HISS run on SrAuAg (Pnma), (110) surface, 7.9 Å film finished: density of electronic states g(E) within roughly 0.2 eV on either side of the Fermi level = 0.378 states/eV per atom
r2SCAN run on TaWGe (P31m), Zr-on-Ta substitution, sublattice concentration 1/9 finished: density of electronic states g(E) within roughly 0.4 eV on either side of the Fermi level = 0.433 states/eV per atom
HSE06 run on SrIrNiSb2 (P4/nmm), (100) facet, 6.8 Å slab finished: work function φ = 3.79 eV
BEEF-vdW run on Sr3Zn2Sn4 (C2/m), Sb-on-Sn substitution (3-fold site), sublattice concentration 1/12 finished: density of electronic states g(E) within roughly 0.4 eV on either side of the Fermi level = 0.299 states/eV per atom
r2SCAN+D3(BJ) run on Y3CuO6 (P-1) (remark: doubtful: it includes the strain energy of another functional's geometry) finished: heat of formation = -3.12 eV atom⁻¹
EAM (force field) run on TaPt5 (C2/m) finished: average volume per atom = 15.5 A^3/atom
PBEsol run on Sr2Ag5Ga3 (P-4m2) finished: density of electronic states g(E) within roughly 0.4 eV on either side of the Fermi level = 0.362 states/eV per atom
r2SCAN run on TiNbSi4 (F222), (110) facet, 6.2 Å slab finished: work function φ = 4.21 eV
PBEsol run on GaAl3As4 (R3m), neutral Ga vacancy (site 2 of 2), 48-atom cell, from the pure elements finished: ΔE_f = 3.42 eV
HSE06 run on Ba2AgIn7 (C222), Sn-on-In substitution (site 1 of 5), sublattice concentration 1/21 finished: substitutional energy = 0.07 eV
MS-PBEl run on AgCu4Sn (F-43m) finished: density of electronic states g(E) within roughly 0.4 eV on either side of the Fermi level = 0.366 states/eV per atom
r2SCAN run on BaSr2InGaSn2 (Imm2) finished: average volume per atom = 34.1 A^3/atom